orthorhombic FrHTe (space group Amm2, #38) by r2SCAN+rVV10 => hydrogen 1s occupation number per atom 1.0, mean energy of the filled hydrogen 1s states measured from the valence band edge -7.63 eV, tellurium 5s occupation number per atom 1.9, mean energy of the filled tellurium 5s states measured from the valence band edge -10.25 eV, tellurium 5p occupation number per atom 4.8, mean energy of the filled tellurium 5p states measured from the valence band edge -1.49 eV
tetragonal intermetallic LaAgGa5 (space group P4/mmm, #123) by r2SCAN meta-GGA => lanthanum 5d occupation number per atom 2.5, lanthanum 5d band centre (filled states only, Fermi level at zero) -2.93 eV, lanthanum 4f occupation number per atom 0.2, lanthanum 4f band centre (filled states only, Fermi level at zero) -1.32 eV, silver 4d occupation number per atom 9.6, silver 4d band centre (filled states only, Fermi level at zero) -6.05 eV